Computed values

In the lab, LaFeO3 (orthorhombic perovskite, Pnma) shows a saturation moment per atom of 0.0088 μB (single crystal, in a saturating field, weak ferromagnetic moment of canted antiferromagnet, bulk). We ran LAK on rhombohedral lanthanum iron oxide [#167] and found that its net moment is 1.00 μB/atom.
When Ti₂CuIn [#123] is calculated with HISS (remark: doubtful), the net moment is 0.49 μB/atom.
We ran HISS on NiSnO2 [P63/mmc] (remark: not the ground state) and found that its net moment is 0.50 μB/atom.
We ran WC on rutile vanadium(IV) oxide (external pressure of 4.5 GPa) and found that its net moment is 0.33 μB/atom.